DFT results

Within SevenNet-l3i5 (machine-learned potential), RbSbRu2O6 (space group P4/mmm, tetragonal) is found to have a cell volume per atom of 12.6 Å^3/atom. Within MS2, Mn2SbPb (space group P-6m2, hexagonal) (-1% equibiaxial strain in (0001)) is found to have a density of states within about 0.2 eV of the Fermi energy of 0.424 states/eV per atom, a mean Fermi velocity ⟨v_F⟩ of 6.070 10⁵ m/s, a spin polarization near E_F of 1.29 % and a maximum local spin moment of 3.508 μB. Within r²SCAN, Pd2BiSb (space group P-6m2, hexagonal) is found to have a density of states within about 0.2 eV of the Fermi energy of 0.453 states/eV per atom and a mean Fermi velocity ⟨v_F⟩ of 8.293 10⁵ m/s. Within r²SCAN, Si5GeN8 (space group Pm, monoclinic) (+3% equibiaxial strain in (001)) is found to have a distance from Ge to its farthest first-shell neighbor of 1.853 Å and an ε_⊥ (normal to the (001) plane) of -2.158 %.